Computed values

monoclinic ZrO2(001) hydroxylated to 7.5 bridged OH groups/nm², C atom (in C9H21O3Ti; bonded to H, O and 2 C; one of 3 alike) of the adsorbed product of the step O-H* + Ti(OiPr)4 → O-Ti(OiPr)3* + iPrOH, 0.93 nm⁻² coverage / r²SCAN ΔSCF on r²SCAN+rVV10 geometries (remark: not checked against measurements; the product may have lower forms) / core-level C 1s binding-energy shift (relative to C bonded to H, O and 2 C in gaseous Ti(OiPr)4): -0.40 eV / initial-state part of the C 1s shift (relative to C bonded to H, O and 2 C in gaseous Ti(OiPr)4): 0.56 eV / final-state (screening) part of the C 1s shift (relative to C bonded to H, O and 2 C in gaseous Ti(OiPr)4): -0.96 eV
α-cristobalite SiO2(101) slab with single (Q3) silanols at a coverage of 4.9 nm⁻², C atom (in C10H12HfLaO3; bonded to H, 2 C and La; one of 10 alike) of the adsorbed product of the step Hf-O-H* + LaCp3 → Hf-O-La(C5H5)2* + CpH (earlier: HfCl4 binds at O-H and loses Cl as HCl, then H2O replaces the grafted group's Cl with OH, releasing HCl (three times)), 0.61 nm⁻² coverage / r²SCAN ΔSCF on r²SCAN+rVV10 geometries (remark: not checked against measurements; the product may have lower forms; less sure, as electrons probably drifted into a level that the hole pulls down) / core-level C 1s binding-energy shift (relative to C bonded to H, 2 C and La in gaseous LaCp3): 0.06 eV
Ge(111), with one H on each top Ge atom, C atom (in C3H9Si; bonded to 3 H and Si; one of 3 alike) of the adsorbed product of the step Ge-H* + SiMe3(NMe2) → Ge-SiMe3* + HNMe2, coverage 0.80 per nm² / r²SCAN ΔSCF on r²SCAN+rVV10 geometries (remark: not checked against measurements; the product may have lower forms) / E_B(C 1s) − E_B(C 1s of C bonded to 3 H and one Si in SiMe3(NMe2) gas): -0.94 eV / ΔBE_initial(C 1s) vs. C bonded to 3 H and Si in SiMe3(NMe2)(g): 0.65 eV / core-hole screening contribution to the C 1s BE shift with respect to C bonded to 3 H and one Si in the free Me3SiNMe2 molecule: -1.59 eV
4H-silicon carbide, titanium–hydrogen complex (Ti_Si–H_i), 4H polytype, charge -1, on the Si site with 4 C at 1.88 to 1.89 Å, atom: C with 3 Si at 1.84 to 1.86 Å and 1 Ti at 2.02 Å, 2.0 Å from the defect / r²SCAN ΔSCF (remark: such values missed their lab check) / C 1s binding energy shift with respect to the corresponding site in the pristine bulk: -1.05 eV / C 1s core-level shift with respect to the site-averaged pristine bulk value: -1.07 eV / initial-state component of the carbon 1s XPS chemical shift, referenced to the same crystallographic site in the defect-free host: -0.89 eV / screening contribution to the C 1s binding-energy shift with respect to the corresponding site in the pristine crystal: -0.16 eV
monoclinic HfO2(001) hydroxylated to 7.6 bridged OH groups/nm², C atom (in C4HF6; bonded to 2 F and C, and to O of the surface) of reacted hexafluorobutadiene (turned into C4HF6 (with H from the slab, on Hf and O)), 0.95 nm⁻² coverage / HSE06 ΔSCF on r²SCAN+rVV10 geometries (remark: not checked against measurements; other products may be lower) / C 1s core-level shift with respect to C bound to 2 F and another C in gaseous C4F6: 0.69 eV
bare TiN(100), C atom (in C6H5CoO; bonded to H, 2 C and Co; one of 5 alike) of the adsorbed product of the step CoCp(CO)2 → Co(C5H5)(CO)* + CO*, coverage 0.86 per nm² / r²SCAN ΔSCF on r²SCAN+rVV10 geometries (remark: not checked against measurements; the product may have lower forms) / core-level C 1s binding-energy shift (relative to C bonded to H, 2 C and Co in gaseous CoCp(CO)2, after adding the adsorbate-free surface's work function): -3.51 eV / initial-state part of the C 1s shift (relative to C bonded to H, 2 C and Co in gaseous CoCp(CO)2, after adding the adsorbate-free surface's work function): -1.51 eV / final-state (screening) part of the C 1s shift (relative to C bonded to H, 2 C and Co in gaseous CoCp(CO)2, after adding the adsorbate-free surface's work function): -2.00 eV
Pt(111)-(2×2) with 0.25 ML of O in fcc sites, C atom (in C5H5; bonded to H and 2 C, and to Pt of the surface; one of 3 alike) of the adsorbed product of the step RuCp2 → Ru(C5H5)* + C5H5*, 0.94 nm⁻² coverage / PBEsol ΔSCF on r²SCAN+rVV10 geometries (remark: not checked against measurements; the program warned about the relaxation's electronic state; the product may have lower forms) / C 1s core-level shift relative to C bonded to H, 2 C and Ru in gas-phase RuCp2 (adsorbate-free surface's work function added): -0.49 eV
α-Al2O3 (0001) (hydroxylated, bridging OH: 15.3 nm⁻²), C atom (in C10H14IrO4; bonded to O and 2 C; C-O 1.28 Å, C-C 1.40 to 1.50 Å; one of 2 alike) of the adsorbed product of the step O-H* + Ir(acac)3 → O-Ir(acac)2* + Hacac, 0.73 nm⁻² coverage / r²SCAN ΔSCF on r²SCAN+rVV10 geometries (remark: not checked against measurements; the product may have lower forms; less sure, as electrons probably drifted into a level that the hole pulls down) / core-level C 1s binding-energy shift (relative to C bonded to O and 2 C in gaseous Ir(acac)3): -1.00 eV / final-state (screening) part of the C 1s shift (relative to C bonded to O and 2 C in gaseous Ir(acac)3): -0.86 eV
clean Al(111), C atom (bonded to 3 H and N; one of 8 alike) of intact adsorbed Ti(NMe2)4, 0.91 nm⁻² coverage / PBEsol ΔSCF on r²SCAN+rVV10 geometries (remark: not checked against measurements; partly dissociated, with a bond stretched by over 18%) / core-level C 1s binding-energy shift (relative to C bonded to 3 H and N in gaseous Ti(NMe2)4, a mean over 8 such atoms, after adding the adsorbate-free surface's work function): -0.97 eV
SiO2 on the polar faces of 4H-SiC, C atom (bonded to 1 C at 1.47 Å and 3 Si at 1.70 to 1.97 Å; bonded to the added C; 5.5 Å into the 4H-SiC from the interface at the Si face (0001) of 4H-SiC) at interstitial C (charge -2; 6.6 Å into the 4H-SiC from the interface at the Si face (0001) of 4H-SiC) in a stack / r²SCAN ΔSCF on HSE06 geometries (remark: atoms' shifts narrowly missed their lab check; one small model of the interface) / C 1s core-level shift (CLS) referenced to the average binding energy inside the 4H-SiC with the defect absent: -2.55 eV
clean Cu(111), C atom (bonded to 2 H, N and C) of intact adsorbed HNEtMe, 1.14 nm⁻² coverage / RPBE ΔSCF on r²SCAN+rVV10 geometries (remark: not checked against measurements; the hole is probably overscreened in this small cell) / core-level C 1s binding-energy shift (relative to C bonded to 2 H, N and C in gaseous HNEtMe, after adding the adsorbate-free surface's work function): -0.70 eV
bare Ta(110), C atom (in CH3; bonded to 3 H, and to 3 Ta of the surface; one of 2 alike) of reacted InMe3 (split into CH3In (on Ta) and 2 × CH3 (on Ta)), coverage 0.81 per nm² / RPBE ΔSCF on r²SCAN+rVV10 geometries (remark: not checked against measurements; other products may be lower) / ΔBE(C 1s) vs. C bonded to 3 H and In in InMe3(g) (adsorbate-free surface work function added): -0.47 eV